Crystal, Space group, System, Theory, Remark, Result, experimental value
Ti2GeN(11-20) surface, "R-3m, #166", thickness t = 6.0 Å, DFT (r2SCAN), -, E_vac − E_F 3.69 eV, -
Hf4S3Se3Te2, "Cm, #8", -, OFR2, doubtful, density of states within about 0.4 eV of the Fermi energy 0.165 states/eV per atom, -
LaTi2Rh2, "I4/mmm, #139", -, AM05, -, density of states within about 0.2 eV of the Fermi energy 0.947 states/eV per atom, -
In3GaSb4Se4Te8, "Pm, #6", -, r2SCAN+D3(BJ), -, average volume per atom 30.1 A^3/atom, -
Sc3RhCu2, P-3m1, "(10-10) surface, 11.8 Å film", vdW-DF3-opt2, -, density of states within about 0.2 eV of the Fermi energy 0.774 states/eV per atom, -
MgCrO3(0001) surface, "R-3, #148", thickness t = 9.1 Å, DFT (r2SCAN), -, E_vac − E_F 6.69 eV, -
Sr2PdAg(110) surface, "Fm-3m, #225", thickness t = 5.3 Å, HISS, doubtful, density of states within about 0.2 eV of the Fermi energy 0.480 states/eV per atom, -
HfPt3Pd4(010) surface, "Immm, #71", thickness t = 8.0 Å, SevenNet-l3i5 (machine-learned potential), -, specific surface energy 1.53 J m⁻², -
Co2PtCu2(110) surface, "Immm, #71", thickness t = 6.3 Å, hybrid DFT (HSE06), "doubtful: the cells may be in different spin or electronic states, so their differences needn't come from the stated change", total magnetic moment per atom 0.86 μB per atom, -
L12 Fe3Ge, -, -, WC, -, theoretical E_gap 0.00 eV, -
Ac3O4I, P4/mmm, "neutral I vacancy, 32-atom cell", DFT (r2SCAN), -, average displacement of first-nearest-neighbor atoms away from the defect site -0.001 Å; largest displacement of a host atom 0.007 Å, -
Sr2CeAu6Ge6, "Fmmm, #69", -, DFT-PBEsol, -, formation energy -0.53 eV/atom, -
HfNbMo2N4, P3m1, "neutral Nb-on-Hf antisite, 32-atom cell, from the pure elements", DFT-PBEsol, -, formation enthalpy 0.77 eV, -
TiWN, I41md, "P substituting for N, 1 in 10", HSEsol, -, density of states within about 0.4 eV of the Fermi energy 0.388 states/eV per atom, -
Ga7As2Sb5, "I-4m2, #119", "Te atom occupying a Sb lattice site (Te_Sb) (site 3 of 3), 1/10 substitution", DFT (r2SCAN), doubtful, c-axis lattice parameter 41.94 Å, -
Cu3Au-type TiIr3, -, "Sc atom occupying a Ti lattice site (Sc_Ti), 1/8 substitution", DFT-PBEsol, -, density of states within about 0.4 eV of the Fermi energy 0.760 states/eV per atom, -
L10 VIr, -, "Pd atom occupying a vanadium lattice site (Pd_V), 1/16 substitution", MS1, -, degree of spin polarisation around E_F 1.16 %; cell spin magnetic moment 2.384 Bohr magnetons; largest on-site spin moment 0.943 Bohr magnetons, -
bismuthinite (Bi2S3), "Pnma, #62", -, PBEsol+D3(BJ), doubtful: it includes the strain energy of another functional's geometry, formation energy -0.56 eV/atom, "formation enthalpy = -143.1 kJ/mol (orthorhombic, 298 K)"
1T-VS2, -, "Ta atom occupying a vanadium lattice site (Ta_V), 1/9 substitution", v2-sregTM, -, density of states within about 0.4 eV of the Fermi energy 0.549 states/eV per atom; degree of spin polarisation around E_F 53.12 %; cell spin magnetic moment 8.411 Bohr magnetons; largest on-site spin moment 1.080 Bohr magnetons, -
GaAl4P4As, Cm, -, PET-OMat-S (machine-learned potential), without LO-TO splitting, highest optical phonon frequency at Γ 428 cm^-1, -
SrCaNF(11-20) surface, "R3m, #160", thickness t = 10.8 Å, r2SCAN-L, -, E_vac − E_CBM 1.69 eV, -
Sc2Zn2Sn, P4/mbm, "neutral Sn vacancy, 30-atom cell, from the pure elements", mBEEF, doubtful: it includes the strain energy of another functional's geometry, formation enthalpy 2.52 eV, -
Ca2ScPd3, P4/mmm, "(101) surface, 9.6 Å film", DFT-PBEsol, -, specific surface energy 1.31 J m⁻², -
NaHF2, Pnnm, -, hybrid DFT (HSE06), -, theoretical E_gap 9.33 eV, -